{"formula": "SrCaAuSb", "sg": "F-43m", "xc": "r²SCAN", "electron effective mass m* [m_e]": 0.17}
{"formula": "In₄AlSb₃P₂", "sg": "Cm", "case": "+0.5% biaxial strain in the (001) plane", "xc": "r²SCAN", "longest Al bond length in the first coordination shell [angstrom]": 2.688, "strain component in the direction normal to (001) [%]": -0.486}